Formula; Symmetry; Method; Voigt–Reuss–Hill shear modulus [GPa]; Young's modulus (Voigt–Reuss–Hill average) [GPa]; c11 [GPa]; c12 [GPa]; c44 [GPa]; Maximum phonon frequency at Γ (simulation cell) [cm^-1]
Pb3CdS4; Pm-3m, cubic; PET-MAD-S 1.6 (machine-learned potential); 29.45; 75.97; 131.0; 24.91; 19.43; 134.8